Computed values

Hf3B4 in Immm by PBEsol + spin-orbit coupling -> electrical resistivity along the a axis at 300 K 10 μΩ cm, 300 K resistivity in the b direction 20 μΩ cm, ρc(300 K) 28 μΩ cm